First-principles data

gas-phase dissociative ionization e⁻ + TiCl4(PMe3) → TiCl3(PMe3) + Cl⁺ + 2 e⁻ by r2SCAN-D4//ωB97X-D3(BJ) (remark: not checked against measurements) => thermochemical threshold energy at 0 K 16.61 eV
2D SnSe (monolayer, SnS prototype), biaxial strain: -1%, polarization reversal: uniform, lattice: fixed by HSE06 on r2SCAN+rVV10 geometries (remark: not checked against measurements; not at this method's own saddle) => switching barrier 45.64 meV per 4-atom cell
gas-phase reaction WF5Br → WF5 + Br by CCSD(T)//PBE0-D3(BJ) => bond dissociation enthalpy at 298 K 247.6 kJ/mol
LaPt (space group Cmcm), monocrystalline with (011) top facet, current flow along [100], zero surface specularity by r2SCAN + a Boltzmann size-effect model (remark: not checked against measurements; its bulk resistivity comes from a calculation that missed its lab check) => thin-film resistivity at 295 K (5 nm thick) 29.7 μΩ cm, thin-film resistivity at 295 K (10 nm thick) 24.3 μΩ cm, thin-film resistivity at 295 K (20 nm thick) 21.6 μΩ cm
perovskite SrTiO₃ with 1 Ga and 1 Nb both substituting for Ti per 4 formula units, relaxed to zero stress, lowest-energy configuration sampled, SG P4 by DD-PBE0 on r2SCAN+rVV10 geometries (remark: not checked against measurements) => computed band gap 3.23 eV
reaction Si2H6* + Cl* → SiH3SiH2* + HCl* on Mo/Si-terminated tetragonal MoSi2(110) by rev-vdW-DF2 (remark: not checked against measurements; an adsorbate has partly split) => reaction energy (each species adsorbed separately) 0.87 eV
gas-phase silylation reaction Hf(N(CH₃)₂)4 + SiH₄ → Hf(N(CH₃)₂)3(SiH₃) + HN(CH₃)₂ by ωB97X-D3(BJ) => Hf-Si distance (new bond in the first product) 2.74 Å, Hf-Si Mayer bond order (new bond in the first product) 0.91, Hirshfeld charge on the Hf in the first product 0.59 e, H-N distance (new bond in the second product) 1.01 Å, H-N Mayer bond order (new bond in the second product) 0.98
polar orthorhombic (Pca21) ZrO2 with Gd on 12.5% of the cation sites and Ta on 12.5% of the cation sites, stress-free, one quasi-random Zr24Gd4Ta4O64 cell, single domain, axis 1 the long one and 3 along the polarization as counted from fluorite by r2SCAN meta-GGA (remark: not checked against measurements; uncertain, as one strain is very soft) => piezoelectric constant d33 -3.8 pm/V, piezoelectric constant d31 -10.2 pm/V, piezoelectric constant d32 -2.6 pm/V, piezoelectric constant d15 -7.0 pm/V, piezoelectric constant d24 9.8 pm/V